Computed values

Crystal & Space group & System & Method & Remark & Result & experiment \\
\hline
C40 Ge2Ta & - & Zn dopant on a Ge site, 5.56% Zn-doped & AM05 & - & DOS near EF (about ±0.4 eV) 0.300 states/eV per atom & - \\
ClNTi2 & #187 & C dopant on a N site, sublattice concentration 1/9 & LDA & doubtful: it includes the strain energy of another functional's geometry & substitutional energy 2.86 eV & - \\
TaNO & C2/m & (100) surface, 6.2 Å film & SevenNet-l3i5 (machine-learned potential) & - & surface energy 0.69 J/m2 & - \\
D023 Al3Hf & - & (100) face, slab thickness = 4.0 Å & PBE & - & DOS near EF (about ±0.2 eV) 0.552 states/eV per atom & - \\
rutile-type O2Zr & #136 & (001) face, slab thickness = 6.5 Å & r2SCAN & - & CBM depth below vacuum 2.26 eV & O2Zr (phase not stated): electron affinity = 2.4 eV \\
MnMoO4 (manganese molybdenum oxide) & #13 & (001) face, slab thickness = 4.7 Å & PBE & not the ground state; doubtful: it includes the strain energy of another functional's geometry & surface energy 0.57 J/m2 & - \\
ordered Mg0.5Zn0.5F2 & #65 & (100) face, slab thickness = 13.4 Å & HSE06@PBE & - & computed lowest direct bandgap 6.692 eV & - \\
GeSi4 & Cm & neutral Si interstitial, 30-atom cell, Si-rich & WC & doubtful: it includes the strain energy of another functional's geometry & formation energy E_f 3.43 eV & - \\
CGa2S & #156 & (0001) biaxial strain ε∥ = +2%, ordered-cell indexing & PBE & - & length of lattice vector a 3.607 Å; cell parameter along the c axis 6.184 Å & - \\
B2NP & #160 & (11-20) face, slab thickness = 7.2 Å & PBEsol & - & ionization potential (IP) 5.02 eV & - \\
FeB-type PtY & #62 & (010) face, slab thickness = 6.7 Å & PET-MAD-S 1.6 (machine-learned potential) & - & surface energy 1.44 J/m2 & - \\
intermetallic Co2Ni & #164 & (0001) face, slab thickness = 18.0 Å & LDA & - & magnetic moment 1.31 μ_B/atom & - \\
HgCdSTe & P3m1 & - & PBE & - & computed band gap 0.00 eV & - \\
ordered Si0.25Ge0.75 & #115 & - & Tersoff (force field) & - & volume 21.9 A^3/atom & - \\
AgGaTe2 (silver gallium telluride) & #122 & - & PBEsol & - & Hill shear modulus 18.25 GPa; aggregate Young's modulus Y (VRH) 48.71 GPa; second-order elastic constant C11 65.72 GPa; second-order elastic constant C12 41.59 GPa; second-order elastic constant C13 41.45 GPa; second-order elastic constant C33 61.93 GPa & - \\
ordered Mg0.2Cd0.8O & #12 & - & PBE & - & DOS near EF (about ±0.4 eV) 0.021 states/eV per atom & - \\